α-quartz germanium(IV) oxide, F_O–Al_Ge pair, charge +1, spin 1/2, about C1 symmetry, nucleus: Ge with 4 O at 1.73 to 1.74 Å, 3.54 Å from the atom with the most spin by PBEsol on HSE06 geometries (remark: HSE06, which gave the structure, may spread the hole too far) => C_Q(⁷³Ge) -6.30 MHz, site spin magnetisation (Voronoi-cell integration) -0.002 electrons